At the HISS level, an N vacancy with added F near the interface of h-BN on monolayer MoS2 (1.8 Å into the h-BN from interface 1) (remark: one site in one model; includes a wider rearrangement of the stack; not checked against measurements) shows a binding energy (positive if bound) relative to a free F atom (charge +1 before and after) of 4.00 eV, a binding energy (positive if bound) relative to a free F atom (Fermi level at the VBM of monolayer MoS2) of 6.00 eV and a binding energy (positive if bound) relative to a free F atom (Fermi level at mid-gap of monolayer MoS2) of 4.93 eV. At the r2SCAN on r2SCAN+rVV10 geometries level, a Cl atom (bonded to 3 W of the surface; one of 3 alike) of the adsorbed product of the step TiCl2* → TiCl* + Cl* (earlier: TiCl4 dissociates at its bond to Cl, then the fragment gives Cl to the face) on bare W(110) (coverage 0.88 per nm²) (remark: the product may have lower forms) shows a Bader charge of Cl (ground state) of -0.65 e, a Bader charge of Cl (with the core hole, counting its charge) of -0.13 e, an adsorbate's gain of Bader electrons with the core hole (which overstates the charge transfer) of 0.55 and a range of the initial-state Cl 2p3/2 shifts over the like atoms (highest less lowest) of 0.10 eV. According to PBEsol on rescaled r2SCAN geometries, Ar bound to a monovacancy in hexagonal Ti (P6_3/mmc, #194) (remark: not checked against measurements) has a log10 of the vacancies per host atom needed to trap half of the Ar (100 °C) of -34.8, a log10 of the vacancies per host atom needed to trap half of the Ar (400 °C) of -20.1 and a log10 of the vacancies per host atom needed to trap half of the Ar (800 °C) of -13.3. At the ωB97X-D3(BJ) level, the gas-phase silylation Ni(tmeda)Cl2 + SiHCl3 → Ni(SiCl3)(tmeda)Cl + HCl (tmeda: tetramethylethylenediamine) (remark: a ground state's spin is unsure) shows a Ni-Si distance (new bond in the first product) of 2.34 Å, a Ni-Si Mayer bond order (new bond in the first product) of 0.89 and a Hirshfeld charge on the Ni in the first product of 0.18 e.